DFT results

A lithium atom occupying a mercury lattice site in Ag2 Hg1 Sn1 Te4 (#121) (1 of 4 replaced) was studied in LDA (remark: doubtful: it includes the strain energy of another functional's geometry), where its substitution energy equals -1.1 eV. Within HSE06+D3(BJ), an iodine atom occupying a sulfur lattice site (next to 3 W) in ordered W0.5Mo0.5STe (#11) (1 of 8 replaced) is found to have a substitution energy of 0.8 eV. Within r2SCAN+SOC, a tantalum atom occupying a platinum lattice site in L12 Pt3Ag (1 of 24 replaced) is found to have a substitution energy of -2.3 eV. Within PET-OMat-S (machine-learned potential), a germanium atom occupying a silicon lattice site in Hg4 Se6 Si1 (#9) (1 of 4 replaced) is found to have a substitution energy of 0.6 eV. Within WC, an yttrium atom occupying a lanthanum lattice site in Al1 La1 O6 Ru2 (#31) (1 of 4 replaced) (remark: doubtful: it includes the strain energy of another functional's geometry) is found to have a substitution energy of -0.3 eV. A phosphorus atom occupying an antimony lattice site (8-fold site) in Ca1 Sb2 Zn2 (#38) (1 of 12 replaced) was studied in r²SCAN, where its substitution energy equals -0.2 eV. Mn substituting for Sn in 2H-SnS2 (P-3m1) (1 in 9) was studied in HSE06 (remark: doubtful: it includes the strain energy of another functional's geometry), where its substitution energy equals -0.1 eV. Within r2SCAN+SOC, a tantalum atom occupying a hafnium lattice site (8-fold site) in Hf5 In3 (#193) (1 of 20 replaced) (remark: doubtful: it includes the strain energy of another functional's geometry) is found to have a substitution energy of 0.3 eV.